Simulation summary

formula  system  functional  remark  minimum segregation energy over all sites, relative to a substitutional site in bulk Mo (negative if bound) [eV]
Ag at the Σ3 (110) twist grain boundary in bcc Mo  one solute atom per 0.84 nm²  DFT-PBEsol  the same calculation in r2SCAN missed its lab check  -0.30